α-molybdenum diboride in #191, molybdenum-site potassium, 1 in 8 by r²SCAN -> DOS within ~0.4 eV of EF 0.425 states/eV per atom